DFT results

| Crystal | Case | Functional | Isotropic ¹³C hyperfine coupling a [MHz] | Axial ¹³C hyperfine coupling b (A∥ = a + 2b) [MHz] | Net spin on the atom (in its Voronoi cell) [electrons] | Net s spin on the atom (in its PAW sphere) [electrons] | Net p spin on the atom (in its PAW sphere) [electrons] |
|---|---|---|---|---|---|---|---|
| 4H-silicon carbide | nearest-neighbor C_Si–Mg_Si pair, 4H polytype, charge +1, spin 3/2, on the hexagonal site of Si and the quasi-cubic site of Si, about Cs symmetry, nucleus: C with 3 Si at 1.86 Å and 1 Mg at 2.24 Å, 5.23 Å from the atom with the most spin | hybrid DFT (HSE06) | 17.5 | 12.8 | 0.418 | 0.015 | 0.222 |